Compound & Symmetry & System & Theory & Remark & Result \\
\hline
KNbSe2 & P63/mmc & - & r²SCAN & the crystal is unstable & reaction energy for release of solid selenium 1.74 eV per Se atom \\
AgPSe3 & C2/m & - & r2SCAN+rVV10 & the crystal is unstable & reaction energy for release of solid selenium -0.09 eV per Se atom \\
lithium yttrium selenide (LiYSe2) & R-3m & - & r²SCAN & - & reaction energy for release of solid selenium 3.15 eV per Se atom; relative mass loss Δm/m_0 for the first Se removal step 6.2 % \\
LaCuSe2 & P21/c & - & r2SCAN+rVV10 & - & reaction energy for release of solid selenium 0.60 eV per Se atom; relative mass loss Δm/m_0 for the first Se removal step 11.0 % \\
CsCuThSe3 & Cmcm & - & r²SCAN & - & reaction energy for release of solid selenium 1.69 eV per Se atom; relative mass loss Δm/m_0 for the first Se removal step 5.9 % \\
ThSeS & Pnma & - & r2SCAN+rVV10 & - & reaction energy for release of solid selenium 2.60 eV per Se atom; relative mass loss Δm/m_0 for the first Se removal step 23.0 % \\
cadmium indium selenide (CdIn2Se4) & I-42m & - & r2SCAN+rVV10 & - & reaction energy for release of solid selenium 0.91 eV per Se atom; relative mass loss Δm/m_0 for the first Se removal step 12.0 % \\
potassium copper niobium selenide (K2CuNbSe4) & Fddd & species: Se, start: crystal & r²SCAN & the crystal is unstable & reaction energy for release of solid selenium 0.90 eV per Se atom \\